[CCSD(T)//ωB97X-D3(BJ)] gaseous TaH2F3, name: trifluorodihydridotantalum (remark: not checked against measurements): vertical ionization energy = 11.94 eV, adiabatic ionization energy (the cation is rearranged) = 9.00 eV, vertical electron affinity = 0.54 eV, adiabatic electron affinity = 1.38 eV, anion vertical detachment energy = 2.31 eV
[ωB97M-V//r²SCAN+rVV10] N2 adsorbed on NH2/NH3-terminated AlN(0001), 3 NH2 and 1 NH3 per 4 top Al atoms, intact molecule, surface coverage 1.00 nm^-2 (remark: not checked against measurements; the slab has an unscreened polarization field): adsorption energy (negative if bound) = -0.11 eV
[r²SCAN] MoSi2/TaN/MoSi2 heterostructure with C11b (110) leads and a rocksalt (111) spacer that is Ta-terminated and 11 atomic planes thick, stacking sequence from the bottom, 3:7:3 surface-cell match, coherency strain at most 3.3%, relative azimuthal rotation of close-packed rows between neighbours 19° then 19° (remark: an idealized interface; a lower structure may exist): interlayer spacing (between the TaN and the upper MoSi2) = 2.33 Å, shortest N-Si distance (between the TaN and the upper MoSi2) = 3.67 Å, shortest N-Mo distance (between the TaN and the upper MoSi2) = 3.76 Å, shortest Ta-Si distance (between the TaN and the upper MoSi2) = 2.48 Å, shortest Ta-Mo distance (between the TaN and the upper MoSi2) = 2.65 Å
[GGA-PBEsol] wurtzite Al0.67Sc0.33N alloyed with B at 16.7% of the cation sites, film orientation (0001), -3% biaxial strain, Al24Sc16B8N48 simulation cell, one quasi-random structure (remark: the same calculation in r2SCAN+rVV10 missed its lab check): electromechanical coupling kt² = 5.7 %
[RPBE//rev-vdW-DF2] the reaction Ti(N(CH3)2)2* → Ti(CH3NCH2)(N(CH3)2)* + H* on Al-terminated γ-TiAl(110) (remark: this method puts whole depositions too far uphill; may include the slab's own magnetism): reaction energy (each species adsorbed separately) = -0.14 eV
[r²SCAN-D4 on a saddle from the learned potential OrbMol-v2] gas-phase oxidative addition Ir(EtCp) + H2 → IrH2(EtCp) (remark: not checked against measurements; DFT didn't confirm this saddle; strong spin-orbit coupling is left out): transition-state electronic energy relative to the separated reactants (triplet path) = 14.5 kJ/mol
[one-shot HSE06 on r²SCAN+rVV10 orbitals and geometries] free-standing (011) slab of polar orthorhombic (Pca21) ZrO2 with 8 cation layers, polar along c, added Cl⁻/H⁺ ion pairs at 1 per 38 Å² cell, anion on the positive face and cation on the negative (remark: this method missed its lab check; sensitive to the arrangement of H; the k-mesh can miss a band edge): ionisation energy (from the bulk band edge, polarization's positive face) = 9.49 eV, ionisation energy (from the bulk band edge, polarization's negative face) = 6.86 eV
[transition-state theory on rev-vdW-DF2//r²SCAN+rVV10] clean Cu(111) surface, tetrakis(dimethylamido)hafnium adsorbed on a full inhibitor layer of benzenethiol (bound by PhSH → C6H5S* + ½ H2; 5.4 per nm²), cell footprint 1.48 nm², gas pressure set to 10 Pa (remark: not checked against measurements; with estimated vibrations): log10 of the equilibrium fractional coverage by the intact molecule, ignoring reactions (250 °C) = -10.3
[r²SCAN+rVV10] GaN(0001) with a mixed termination of 75% Ga–OH and 25% Ga–H2O, after F replaces 5.7 × 10¹⁴ OH per cm², lateral cell area of 1.05 nm² (remark: the polar slab has an unscreened field; the starting surface has a lower form): shift of the vacuum level from the unmodified surface (against the potential deep in the slab) = 1.05 eV
[HSE06 (partly with r²SCAN force constants) + T-matrix and Boltzmann transport] 4H-carborundum, Zr_{C}, 4H structure, Zr displaced from the quasi-cubic C site on relaxation, defect charge +1, 1 unpaired spin, no electron-phonon scattering, orientational average (remark: the same calculation in r2SCAN missed its lab check on dopants that give free carriers; the defect's scattering is probably a little low; leaves out scattering by the defect's spin or reorientation; from a small supercell, whose images affect the defect strongly): threshold defect concentration (lowering the lattice thermal conductivity at 300 K by 10%) = 1.2e+18 cm⁻³, threshold defect concentration (lowering the lattice thermal conductivity at 300 K by 50%) = 2.4e+19 cm⁻³
[RPBE//r²SCAN+rVV10] FeCl2(10-14) surface, reaction Fe* + 2 Cl* + H2(g) → Fe vacancy + FeHCl(g) + HCl(g) at a top Fe atom (originally bonded to 5 Cl), lateral cell area of 1.50 nm² (remark: r2SCAN+rVV10 missed its lab check on which materials etch; includes a rearrangement of the surface; its electronic state is in doubt; the vacancy's form may be peculiar to r2SCAN+rVV10): overall reaction energy per atom removed = 1.85 eV
[PBEsol on HSE06 geometries] SiO2 on Si0.75Ge0.25(001) strained to Si, model's 3 Si atoms bonded to three Si and one O in the Si0.75Ge0.25 in a stack (remark: atoms' shifts narrowly missed their lab check; one small model of the interface; the alloy is an ordered stand-in; the frozen core made Si's shifts 12% too large in test molecules): mean initial-state Si 2p binding-energy shift (relative to the mean line inside the Si0.75Ge0.25) = 0.30 eV, lowest initial-state Si 2p binding-energy shift (relative to the mean line inside the Si0.75Ge0.25) = 0.01 eV, highest initial-state Si 2p binding-energy shift (relative to the mean line inside the Si0.75Ge0.25) = 0.57 eV
[HSE06 + Boltzmann transport with a constant relaxation time] hexagonal LaNiP (lanthanum nickel phosphide) (P6_3/mmc, no. 194), r2SCAN-relaxed structure (remark: the same calculation in r2SCAN missed its lab check on Hall coefficients for a constant mean free path; so anisotropic that a polycrystal's value can lie far from the mean): ordinary weak-field Hall coefficient at 295 K (negative if electron-like) (field along a) = 11.1 ×10⁻¹⁰ m³/C, ordinary weak-field Hall coefficient at 295 K (negative if electron-like) (field along c) = 24.1 ×10⁻¹⁰ m³/C, ordinary weak-field Hall coefficient at 295 K (negative if electron-like) (averaged over directions) = 15.5 ×10⁻¹⁰ m³/C
[ωB97X-D3(BJ)] gaseous WSCl4⁺, doublet, cation of: tetrachlorosulfidotungsten: lowest Hirshfeld spin population on one Cl atom = -0.01, highest Hirshfeld spin population on one Cl atom = 0.12
[ωB97X-D3(BJ)] the transition state of the gas-phase ligand exchange Ta(CH3)3Cl2 + Si2H6 → TaH(CH3)2Cl2 + CH3SiH2SiH3, singlet path: Si-C distance (forming bond) = 2.22 Å, Si-C Mayer bond order (forming bond) = 0.55
[CCSD(T)//ωB97X-D3(BJ)] gaseous SrBr2, name: strontium dibromide (remark: not checked against measurements): vertical ionization energy = 9.86 eV, adiabatic ionization energy = 8.87 eV, vertical electron affinity = 1.03 eV, adiabatic electron affinity = 1.21 eV, anion vertical detachment energy = 1.34 eV
[transition-state theory on optB88-vdW//r²SCAN+rVV10] bare W(110), reaction HfCp2Cl2 → C10H9Cl2Hf* + H* (by C-H scission; HfCp2Cl2 = dichlorobis(cyclopentadienyl)hafnium) at a full inhibitor layer of acetic acid (bound by AcOH → C2H3O2* + ½ H2; 7.4 per nm²), less one molecule per cell,, 1.48 nm² cell, gas at 10 Pa (remark: not checked against measurements; from a constrained structure, not a true saddle; with estimated vibrations): log10 of the rate constant of the reaction from the adsorbed state in s⁻¹ (250 °C) = -29.8
[r²SCAN+rVV10] atomic F adsorbed on a-InGaZnO4 with 6.9 OH nm⁻², θ = 0.86 nm⁻² (remark: one small patch, and a learned potential made the glass; the surface is metastable, as it has a lower form): net Bader charge on the adsorbate = -0.78 e, vacuum level shift on adsorption = 0.30 eV, magnitude of the adsorbate's Hirshfeld spin moment = 0.00 μB
[r²SCAN on r²SCAN+rVV10 geometries] bare (0001)-oriented β-Si3N4 surface, intact adsorbed SiMe3Cl, θ = 0.67 nm⁻² (remark: the surface is metastable, as it has a lower form; at best metastable, as a reacted form is lower): shift of the vacuum level by the adsorbate (relative to the adsorbate-free surface) = -1.08 eV
[GGA-PBEsol] amorphous SiO2 with 2.1 OSiMe3 and 2.1 OH per nm², band of the umbrella of CH3 bonded to Si (9 modes per cell), 1.5 nm² cell (remark: not checked against measurements; one small patch, and a learned potential made the glass; rough, from few k-points): infrared intensity (per cell, summed over both in-plane directions) = 340 km/mol
[ωB97X-D3(BJ)] ZrCl3 + SiCl4 abstraction channel of the gas-phase ZrCl4 + SiCl3 reaction: reaction entropy at 298 K and 1 bar = -9.4 J/(mol K), zero-point contribution to the reaction enthalpy = 1.6 kJ/mol
[rev-vdW-DF2 with spin-orbit coupling] 4-layer stack of InSe in AbbA BaaB AccA CaaC stacking, bottom-up stacking notation, uppercase anions (remark: not checked against measurements): valence band maximum relative to the vacuum above (at 0.15 of the way from Γ to K) = -5.625 eV, share of the valence band maximum on layer 1 from the bottom = 15 %, share of the valence band maximum on layer 2 from the bottom = 35 %, share of the valence band maximum on layer 3 from the bottom = 35 %, share of the valence band maximum on layer 4 from the bottom = 16 %, conduction band minimum relative to the vacuum above (at Γ) = -5.026 eV
[PBEsol with a finer k-mesh on r²SCAN+rVV10 geometries] tetragonal (P4mm) BaTiO3(001) sandwiched between RuO2-terminated SrRuO3(001) electrodes under short-circuit conditions, t_FE = 21 cation layers, BaO-terminated, cubic perovskite SrRuO3 strained to the FE lattice, sharp interfaces, single domain (remark: the same calculation in r2SCAN+rVV10 missed its lab check; sensitive to spin; a band edge is near the Fermi level in r2SCAN+rVV10, so carriers may spill into the film; includes any change in the interface's bonding): change in the electron barrier on polarization switching (pointing away from the electrode minus toward it) = 0.76 eV
[ωB97X-D3(BJ)] gaseous TiCp, name: (cyclopentadienyl)titanium (remark: a ground state's spin is unsure): Hirshfeld charge on the Ti atom = 0.13 e, Hirshfeld charge on the cyclopentadienyl ligand = -0.13 e, Hirshfeld spin population on the Ti atom = 2.80, Hirshfeld spin population on the cyclopentadienyl ligand = 0.20